{"formula": "cubic Zn7MgSe8", "sg": "F-43m", "case": "Se-site Bi, ordered-alloy host, Wyckoff position 16e, coordinated by 4 Zn atoms (mean bond length 2.47 Å)", "xc": "DD-RSH-CAM", "remark": "this method missed its lab check", "lowest stable charge [e]": -1}
{"formula": "alpha-quartz GeO2", "sg": "P3_121", "case": "interstitial Pd atom", "xc": "DD-RSH-CAM", "remark": "a lower state may be missing; a further charge may be stable; this method missed its lab check", "lowest stable charge [e]": -2}
{"formula": "cubic CdMg3Te4", "sg": "P-43m", "case": "interstitial As atom, ordered alloy", "xc": "HSE", "remark": "a lower state may be missing; a further charge may be stable; this method missed its lab check", "lowest stable charge [e]": -1}
{"formula": "1T-HfS2", "sg": "P-3m1", "case": "Co on Hf's site", "xc": "r²SCAN+rVV10 with HSE06 band edges", "remark": "a lower state may be missing; this method missed its lab check", "lowest stable charge [e]": -2}
{"formula": "hexagonal La2O3", "case": "interstitial Ta atom", "xc": "HSE", "remark": "a lower state may be missing; this method missed its lab check", "lowest stable charge [e]": -1}
{"formula": "Ta3N5", "sg": "Cmcm", "case": "Pt on Ta's site, on the 8f site with 6 N neighbours at a mean 2.09 Å", "xc": "r²SCAN with HSE06 band edges", "remark": "a further charge may be stable; a charge may not be stable", "lowest stable charge [e]": -3}
{"formula": "ZrHfO4", "sg": "P-1", "case": "Zr-site Er, ordered alloy", "xc": "HSE", "remark": "a further charge may be stable; not checked against measurements", "lowest stable charge [e]": -1}
{"formula": "trigonal NbLiO3", "case": "Li-site Pt", "xc": "r²SCAN with HSE06 band edges", "remark": "a charge may not be stable; the carriers may be the host's own; a further charge may be stable", "lowest stable charge [e]": -2}